Crystal; Symmetry; Functional; Volume [Å^3/atom]
Ag1 F6 Na1 Si1; P321, trigonal; DFT-r2SCAN; 13.5
iron zirconium sulfide (Fe2ZrS7); Pmn2_1, orthorhombic; r2SCAN+rVV10; 16.8
Au-Ag-Ga compound Au2AgGa; Pmma, orthorhombic; DFT-PBEsol; 17.0
Ag1 Ga4 P3 Se2; P-4m2, tetragonal; r2SCAN+rVV10; 21.8
yttrium platinum oxide (Y2PtO5); C2/m, monoclinic; DFT-r2SCAN; 13.4
Mg-Hf-Mo-Co compound Mg2HfMoCo4; P4/mmm, tetragonal; DFT-r2SCAN; 14.0
indium tungsten oxide (In2W2O5); Pbca, orthorhombic; DFT-r2SCAN; 14.8
aluminum chromium oxide (AlCrO2); R-3m, rhombohedral; DFT-r2SCAN; 10.4